| Crystal | Symmetry | Case | Method | Remark | Result |
|---|---|---|---|---|---|
| Ba4Al6O13 | R32 | - | hybrid DFT (HSE06) | - | computed E_gap 5.12 eV |
| intermetallic MnCo4Al5 | P4/m | - | DFT (r2SCAN) | the magnetic order is undecided | magnetic moment per atom 0.14 μB per atom |
| intermetallic Y4Co7Ga | R-3m | - | DFT (r2SCAN) | - | volume 16.1 A^3/atom |
| Be9C3N2 | Immm | - | DFT (r2SCAN) | - | mass density 2.42 g cm⁻³; energy above the convex hull of competing phases 56 meV/atom; E_coh per atom 5.32 eV per atom |
| FeSi16H12 | P-1 | - | DFT (r2SCAN) | - | E_form 0.11 eV per atom |
| Sc6SiSe5 | C2/m | (131) facet | DFT (r2SCAN) | - | γ_surf 0.63 J m⁻² |
| Ca4Ti3O10 | Pbca | - | hybrid DFT (HSE06) | - | computed E_gap 4.06 eV |
| NiReSbO7 | P-3 | - | r²SCAN+U+rVV10 | - | B0 62 GPa |
| TaGa2Si | I4/mmm | - | DFT (r2SCAN) | - | modulus of rigidity 26 GPa; modulus of elasticity in tension 74 GPa |
| Sr4Se3S | Pm-3m | - | r²SCAN+rVV10 | - | modulus of rigidity 32 GPa; modulus of elasticity in tension 79 GPa |
| germanium(IV) oxide | P2/m | Ag interstitial defect | DFT (r2SCAN) | may include the filling of a band | binding energy of an extra silver atom to the host lattice -0.24 eV |
| ScTiCN | R3m | - | DFT (r2SCAN) | - | mass density 4.57 g cm⁻³; energy above the convex hull of competing phases 140 meV/atom; E_coh per atom 6.72 eV per atom; density of states at the Fermi energy 0.09 per eV per atom |